Calculations on O incorporated interstitially just under the mixed Si–Ti termination of TiSi(210) (axes b < c < a, the most weakly bound atom of an adsorbed layer of 10.3 O atoms/nm² (10 per cell), with the others left on the surface, most stable site up to 2.15 Å deep) with BEEF-vdW on rescaled rev-vdW-DF2 geometries (remark: the same calculation in rev-vdW-DF2 missed its lab check on pure metals) yield an energy relative to adsorbed O of -0.28 eV.
With rev-vdW-DF2 with HSE06 band edges, we obtain for a niobium-on-aluminum substitution (Nb_Al) in B3 aluminium phosphide (chemical potentials referenced to the elemental phases) (remark: not checked against measurements) a defect formation enthalpy with the Fermi energy at midgap of 2.39 eV and a stable charge state q at midgap E_F of 1 e.
Calculations on a near-interfacial O vacancy in the am-Al₂O₃/ZnO(112̄0) heterostructure (5.5 Å into the ZnO from interface 1, site bonded to 4 Zn) with HSE (remark: one site in one model; this method missed its lab check) yield a U_eff (q = +1) of -0.52 eV.
With HSE06 on r²SCAN+rVV10 geometries, we obtain for osmium-doped 2H-MoS₂ (P63/mmc) at a doping level of 7.7×10²⁰ atoms/cm³ (4.17% Mo-site substitution) (bulk, neutral dopants in a periodic supercell, pristine r2SCAN+rVV10 lattice constants, C2v site symmetry, SOC neglected) (remark: not checked against measurements) a conduction-band shift ΔE_c relative to the undoped crystal, aligned at the host cores of -0.020 eV, a band-unfolding weight of the CBM state of 71 % and a CBM weight on Os of 1.0 %.
With HSE06 on r²SCAN geometries, we obtain for an H atom (neighbours Ga at 1.54 Å (which has 3 O); nearest O at 2.46 and 2.59 Å) at interstitial H (charge -1; as H on metal; nearest metals Ga at 1.5 Å, Ga at 2.6 Å, Ga at 2.8 Å, Ga at 3.1 Å and Zn at 3.1 Å) in amorphous GaZnO_x (Ga/Zn = 2/1) (remark: such values missed their lab check, which had only other elements; a learned potential made the glass; usually not the lowest form at this charge; includes a lasting rearrangement of the glass) a ²H quadrupole coupling C_Q (eQV_zz/h) of 0.083 MHz and an electric field gradient asymmetry parameter of 0.08.
Calculations on an In atom (bonded to 6 O; 3.83 Å from the defect) at an O vacancy (charge 0; the missing O was bonded to 2 In and 1 Zn; nearest metals In at 1.8 Å, Zn at 2.0 Å, In at 2.1 Å, In at 3.5 Å and Ga at 3.5 Å) in amorphous 4:2:3 indium-gallium-zinc oxide with r²SCAN (remark: such values missed their lab check, which had only other elements; a learned potential made the glass; the sign means little, as η is near 1) yield a ¹¹⁵In quadrupolar coupling constant C_Q of -82 MHz and an electric field gradient asymmetry parameter of 0.96.
Calculations on the reaction O-Zr(NEtMe)2(OH)* + H2O → O-Zr(NEtMe)(OH)2* + HNEtMe (co-reactant's ligand exchange; following O-H* + Zr(NEtMe)4 → O-Zr(NEtMe)3* + HNEtMe and then O-Zr(NEtMe)3* + H2O → O-Zr(NEtMe)2(OH)* + HNEtMe; the grafted Zr is bonded to one O and one OH of the surface) on (101) surface of α-cristobalite SiO₂ with 4.9 Q³ silanols per nm² (1.63 nm² surface cell) with transition-state theory on r²SCAN+rVV10 (remark: this method missed its lab check on barriers) yield a log10(k_f/s⁻¹) at 100 °C starting from the adsorbed pre-reaction complex of 9.1, a log10(k_f/s⁻¹) at 200 °C starting from the adsorbed pre-reaction complex of 9.7, a log10(k_f/s⁻¹) at 300 °C starting from the adsorbed pre-reaction complex of 10.0 and a log10(k_f/s⁻¹) at 400 °C starting from the adsorbed pre-reaction complex of 10.3.
Calculations on an N atom (in C8H24N4Ta; bonded to 2 C and Ta) of the adsorbed product of the step Ta(NMe2)5 → Ta(NMe2)4* + NMe2* on pristine W(110) (adsorbed at an areal density of 0.88/nm²) with r²SCAN on r²SCAN+rVV10 geometries (remark: the product may have lower forms) yield an initial-state Bader charge of N (no core hole) of -1.26 e.